First-principles data

SevenNet-l3i5 (machine-learned potential) run on CsKTeCl4I2 in I-4m2 finished: cell volume per atom = 38 Å^3/atom
DFT (PBEsol) run on Hf2ZrTiO8 in P-42m, point defect Nb_{Ti}, 1/4 substitution finished: calculated widest DOS gap near the Fermi level EF = 3.344 eV, calculated HOMO-LUMO energy gap ΔEHL = 0.000 eV
rev-vdW-DF2 run on Ba8Rh3Ag in R-3m, neutral point defect Ag_{Rh}, 24 atoms per supercell finished: electronic DOS in a window of about ±0.4 eV centered on the Fermi energy = 0.647 states/eV per atom
GFN1-xTB (tight binding) run on NbW3S8 in Pm, point defect Bi_{S} (site 7 of 8), 1/32 substitution finished: electronic DOS in a window of about ±0.4 eV centered on the Fermi energy = 0.395 states/eV per atom
PET-OMat-S+D3(BJ) (machine-learned potential) run on W4SnS10 in Cm finished: isotropic shear modulus μ (Hill approximation) = 25.79 GPa, Young's modulus E in the Hill approximation = 65.96 GPa, Hill-averaged Poisson ratio = 0.279
r2SCAN meta-GGA run on Ga5PAs4 in Imm2, (100) surface, 7.9 Å film finished: E_vac − E_VBM = 5.3 eV
TASK run on TiMo4S8Se2, sheet (remark: doubtful) finished: E_vac − E_VBM = 5.8 eV
WC run on InSb2Te4, sheet finished: electron work function = 4.5 eV
HSE06 hybrid DFT run on Cr4InAlC2 in P-6m2, neutral point defect Cr_{In}, 32-atom simulation cell, with respect to the elemental phases (remark: doubtful: it includes the strain energy of another functional's geometry) finished: E_f = -5.7 eV
r2SCAN meta-GGA run on Fe3Ir in Pmmn (remark: doubtful: it relaxed to a cell whose proportions differ from the given one's by over 8%) finished: electronic DOS in a window of about ±0.2 eV centered on the Fermi energy = 0.621 states/eV per atom, spin polarisation of the electronic states near the Fermi level = -30.60 %, highest spin moment of any atom = 3.045 μ_B
HSE06 hybrid DFT run on La2Y4Sn3O2 in I4/mmm, (101) surface, 4.6 Å film finished: electron work function = 2.7 eV
vdW-DF3-opt2 run on B1 InP, point defect Ag_{In}, 1/16 substitution finished: electronic DOS in a window of about ±0.4 eV centered on the Fermi energy = 0.476 states/eV per atom
DFT (PBEsol) run on Ba2Sc2Sb2P (100) surface in I4/mmm, 9.8 Å thick layer finished: electron work function = 2.6 eV
r²SCAN+SOC run on GdNbO4 in I4_1/a finished: highest spin moment of any atom = 6.698 μ_B, largest magnitude of the atomic orbital moment μL = 0.007 μ_B
r2SCAN meta-GGA run on delta′-NbN in P6_3/mmc, point defect Pd_{Nb}, 1/18 substitution finished: electronic DOS in a window of about ±0.4 eV centered on the Fermi energy = 0.212 states/eV per atom
DFT (PBEsol) run on Co2ZnSi, (110)-cut slab, ~11 Å thick, indexed on the ordered crystal's axes, outermost Co replaced by Fe finished: magnetic moment per atom = 0.3 μB/atom